With r²SCAN ΔSCF on HSE06 geometries, we obtain for an added Sn atom (bonded to 3 O at 2.07 to 2.28 Å; 0.8 Å into the amorphous InGa3Zn2O8 from the interface) at Sn on Ga's site with added H (charge 0; 1.1 Å into the amorphous InGa3Zn2O8 from the interface) in a stack of amorphous Al2O3 on amorphous InGa3Zn2O8 (remark: atoms' shifts narrowly missed their lab check; one small model of the interface) a Sn 3d5/2 photoelectron binding energy E_b (from the a-InGa3Zn2O8 valence-band top, scale anchored to one experimental line) of 484.44 eV.

With PBEsol ΔSCF on r²SCAN+rVV10 geometries, we obtain for a Sn atom (in C6H18N3Sn; bonded to 3 N, and to O of the surface) of the adsorbed product of the step O-H* + Sn(NMe2)4 → O-Sn(NMe2)3* + HNMe2 on Si(100)-(2×1), with one OH and one H on each dimer, and every OH on the same side of the row (coverage 0.85 per nm²) (remark: its lab check passed, but had no case like this; the surface is metastable, as it has a lower form; its calibration, in a metal, may not carry over; the product may have lower forms; less sure, as electrons probably drifted into a level that the hole pulls down) a BE(Sn 3d5/2) relative to E_vac of the surface prior to adsorption (single-line experimental calibration) of 491.21 eV.

Calculations on a Sn atom (in C6H18N3Sn; bonded to 3 N) of the adsorbed product of the step Sn(NMe2)4 → Sn(NMe2)3* + NMe2* on clean TiN(100) (coverage 0.86 × 10¹⁴ cm⁻²) with RPBE ΔSCF on r²SCAN+rVV10 geometries (remark: its lab check passed, but had no case like this; its calibration, in a metal, may not carry over; the product may have lower forms) yield a Sn 3d5/2 BE (vs. E_F, one-point calibration to experiment) of 486.66 eV.

With HSE06 ΔSCF on r²SCAN+rVV10 geometries, we obtain for a surface Sn atom (bonded to 5 O, and to N of the adsorbate; 1.3 Å below the adsorbate-free surface's top heavy atom) beside reacted HfCp(NMe2)3 (split into C9H17HfN2 (on O) and C2H6N (on Sn)) on bare (110) surface of rutile SnO2 (coverage 0.78 × 10¹⁴ cm⁻²) (remark: its lab check passed, but had no case like this; its calibration, in a metal, may not carry over; other products may be lower) a BE(Sn 3d5/2) relative to E_vac of the surface prior to adsorption (single-line experimental calibration) of 492.94 eV.